## Ti5Mn4Ga (P4/mmm, tetragonal)
DFT-r2SCAN results
density of electronic states at ε_F: 0.66 per eV per atom

## AgSn2Se4 (Fd-3m, cubic)
r2SCAN+rVV10 results
density of electronic states at ε_F: 0.44 per eV per atom

## Hf3Bi2Te2 (C2/m, monoclinic)
r2SCAN+rVV10 results
density of electronic states at ε_F: 0.62 per eV per atom

## TlTi5Se8 (C2/m, monoclinic)
DFT-r2SCAN results
density of electronic states at ε_F: 0.35 per eV per atom

## TiTaBi (P4/nmm)
r2SCAN+rVV10 results
density of electronic states at ε_F: 0.81 per eV per atom

## KTl2NiBr6 (P2_1/c, monoclinic)
r2SCAN+U+rVV10 results
density of electronic states at ε_F: 0.52 per eV per atom

## TiTaNi6 (P-6m2)
DFT-r2SCAN results
density of electronic states at ε_F: 0.43 per eV per atom

## MnRuIr2 (P4/mmm)
DFT-r2SCAN results
density of electronic states at ε_F: 0.81 per eV per atom

## SmAuPb (P63/mmc)
DFT-r2SCAN results
density of electronic states at ε_F: 0.41 per eV per atom

## Pd6Cu5Ge (Immm, orthorhombic)
DFT-r2SCAN results
density of electronic states at ε_F: 0.23 per eV per atom

## Y3Al11 (Immm, orthorhombic)
DFT-r2SCAN results
density of electronic states at ε_F: 0.29 per eV per atom

## Pt9SnSb2 (P2/m, monoclinic)
DFT-r2SCAN results
density of electronic states at ε_F: 0.47 per eV per atom